DFT results

Compound  Space group  Theory  Result
Y₂GeWO₈  I4̄  r²SCAN  m* of holes parallel to the (001) plane 4.0 mₑ; m*h,∥c 14 mₑ
AsSCl  P2₁/c  r²SCAN+rVV10  hole mass 21° off [101] 0.90 mₑ; hole mass 4° off [101̄] 2.3 mₑ; effective mass of holes in the b direction 4.4 mₑ
DyHoO₂Te  P2₁/m  r²SCAN  effective mass of holes in the b direction 0.21 mₑ; hole effective mass mh* at 7° from [001] 2.0 mₑ; effective mass of holes at 7° to the bc-plane normal 10 mₑ
Hg₃AsO₄  P2₁/c  r²SCAN  hole mass 8° off [101̄] 0.37 mₑ; effective mass of holes in the b direction 1.3 mₑ; hole mass 22° off [101] 1.3 mₑ